Ag$_{5}$Ni$_{2}$F$_{12}$ [C2/m] | r2SCAN+U | net magnetization 0.16 μB/atom
Ti9GaAl2 [P4/mmm] | r2SCAN meta-GGA | net magnetization 0.00 μB/atom
V3SBr4Cl3 [Cm] | r2SCAN+U+rVV10 | net magnetization 0.00 μB/atom
Sr3Fe2ZrO9 [P-3m1] | r2SCAN+U | net magnetization 0.53 μB/atom
SrNiS$_{2}$ [P4/nmm] | r2SCAN meta-GGA | net magnetization 0.00 μB/atom
Fe$_{4}$Co$_{3}$ [Cm] | r2SCAN meta-GGA | net magnetization 2.38 μB/atom
Sr$_{2}$AgF$_{8}$ [Immm] | r2SCAN meta-GGA | net magnetization 0.00 μB/atom
Lu$_{2}$MgWO$_{6}$ [P1] | r2SCAN+U | net magnetization 0.00 μB/atom
Zr$_{3}$TiMn$_{8}$ [P3m1] | r2SCAN meta-GGA | net magnetization 0.00 μB/atom
Co$_{8}$IrS$_{8}$ [Fm-3m] | r2SCAN meta-GGA | net magnetization 0.00 μB/atom
Ca$_{5}$CuO$_{6}$ [C2/m] | r2SCAN+U | net magnetization 0.00 μB/atom
BaNiRh$_{2}$ [R-3m] | r2SCAN meta-GGA | net magnetization 0.00 μB/atom
CoV5(PO4)6 [P1] | r2SCAN+U | net magnetization 0.00 μB/atom
Co$_{6}$Ge$_{2}$P [P-62m] | r2SCAN meta-GGA | net magnetization 0.61 μB/atom
CoRh$_{2}$Ir$_{9}$ [P4/mmm] | r2SCAN meta-GGA | net magnetization 0.00 μB/atom
La4CoAu [C2/c] | r2SCAN meta-GGA | net magnetization 0.00 μB/atom
BaCrN$_{3}$ [P2$_{1}$/m] | r2SCAN meta-GGA | net magnetization 0.20 μB/atom
CrFe$_{2}$Ni$_{5}$ [I4/mmm] | r2SCAN meta-GGA | net magnetization 0.69 μB/atom
YFeSi [Pnma] | r2SCAN meta-GGA | net magnetization 0.00 μB/atom
Fe$_{3}$Al$_{2}$Si [P6$_{3}$/mmc] | r2SCAN meta-GGA | net magnetization 0.00 μB/atom
CeTiO$_{3}$Cl [C2/m] | r2SCAN+U | net magnetization 0.17 μB/atom
K$_{6}$FeCl$_{8}$ [Immm] | r2SCAN+U+rVV10 | net magnetization 0.27 μB/atom
USc2Rb2Te6 [C2/m, No. 12] | r2SCAN+rVV10 | net magnetization 0.00 μB/atom
CuUCl$_{6}$ [C2/m] | r2SCAN+U+rVV10 | net magnetization 0.12 μB/atom